According to SG4, baddeleyite-type TaNO has an average high-frequency dielectric constant of 8.855 and an orientationally averaged refractive index in the long-wavelength limit of 2.976.